Formula; Case; Functional; Remark; Electronic adsorption energy ΔE_ads, exothermic negative [eV]
HCl adsorbed on graphite(0001); coverage 0.77 × 10¹⁴ cm⁻², molecular state; r2SCAN+rVV10; not checked against measurements; -0.18